DFT results

At the EAM (force field) level, tetragonal Ta3Mo5 (I4/mmm, #139) (remark: without LO-TO splitting) shows a highest phonon wavenumber at q = 0 (without LO–TO splitting) of 249 cm⁻¹.
At the MS1 level, a neutral O interstitial defect in hexagonal Sc6MnAs2 (P-62m, #189) (27 atoms/cell) shows an average DOS within approximately ±0.4 eV of the Fermi level of 0.714 states/eV per atom.
At the PBEsol+DMFT level, trigonal CrMo3C2N2 (P3m1, #156) shows a largest lasting magnetic moment of any d shell in the paramagnetic regime of 0.164 μB, a largest equal-time local magnetic moment of any d shell of 1.901 μB and a quasiparticle mass enhancement 1/Z of 1.149.
At the DFT-r2SCAN level, an As-for-Sb substitution in orthorhombic Mg2Pt5Sb (Pbam, #55) (substitution level 1/4) shows a lattice parameter along the a axis of 5.654 Å, a unit-cell edge length b of 11.07 Å, a lattice constant c of 4.030 Å, an average bond length at the dopant site (12 nearest neighbors) of 2.820 Å and a volumetric strain based on volume per atom of -1.080 %.
According to HSEsol, tetragonal Sc2NiAl(110) (P4/mmm, #123) (6.8 Å thick layer) has a calculated band gap of 0.00 eV.
According to DFT (LDA), tetragonal TiMo5Al2 (P-4m2, #115) (remark: doubtful: it includes the strain energy of another functional's geometry) has a formation enthalpy of -0.27 eV per atom.
At the HISS level, tetragonal Ba4SbTe2Br(100) (I4/mmm, #139) (6.9 Å thick layer) (remark: doubtful: it includes the strain energy of another functional's geometry) shows a surface energy σ of 0.27 J/m2.
According to DFT-r2SCAN, CrRh6Ga (P4/mmm) has a lattice parameter along the a axis of 3.786 Å and a lattice constant c of 7.591 Å.
At the DFT-HSE06 level, YSc3In4N8 (R3m) shows a calculated largest eigenvalue gap in the neighborhood of the Fermi level of 1.538 eV and a calculated HOMO-LUMO gap of 1.538 eV.
At the PET-OMAD-S (machine-learned potential) level, tetragonal Ca6AuAg(100) (I4/mmm, #139) (5.2 Å thick layer) shows a surface energy σ of 0.48 J/m2.
According to AK13, TeSePtS6 (Cm) has an electron band mass of 0.97 m_0.
At the DFT-r2SCAN level, rhombohedral V2S3(10-11) (R-3c, #167) (9.3 Å thick layer) shows a work function of 5.36 eV.
At the DFT-HSE06 level, trigonal BaZn2Bi2(10-11) (P-3m1, #164) (7.2 Å thick layer) shows a calculated minimum vertical band gap of 0.875 eV.
At the PET-MAD-S 1.6 (machine-learned potential) level, the (101) surface of Pd5Ag (P4/mmm) (10.7 Å film) shows a surface energy σ of 1.63 J/m2.
At the DFT-PBEsol level, HfTiNbSn (P4mm) shows a compression modulus of 128 GPa.
According to DFT-HSE06, neutral antisite W on the Mo sublattice (site 1 of 2) in orthorhombic WMo3Se8 (Imm2, #44) (24 atoms/cell) has a calculated largest eigenvalue gap in the neighborhood of the Fermi level of 1.402 eV and a calculated HOMO-LUMO gap of 1.402 eV.